Computed values

## Ti2GeO6 (#21)
HSEsol results
calculated bandgap: 5.40 eV

## CrB4 (Immm), +2% biaxial strain in the (010) plane
GGA-PBEsol results
calculated bandgap: 0.00 eV

## Nb2O5 (#55)
PBE0@PBE results
calculated bandgap: 5.06 eV
observed: Nb2O5 (orthorhombic, Pbam): band gap 3.5 eV

## Sn2OS (#115), on the lattice of Pb2OS
HSE06@PBE results
calculated bandgap: 0.73 eV

## BiRuLa2O6 (#146)
HSE03 results
calculated bandgap: 0.00 eV

## CsLuC2O6 (#15), +2% uniaxial strain along [100], other dimensions held
r²SCAN results
calculated bandgap: 5.00 eV

## rhombohedral BaTiO3, +3% uniaxial strain along [0001]
HSEsol results
calculated bandgap: 3.85 eV
observed: unstrained BaTiO3 (perovskite, P4mm): band gap 3.3 eV (approximate)

## Ga6Se5S (#8)
r2SCAN+D4 results
calculated bandgap: 1.53 eV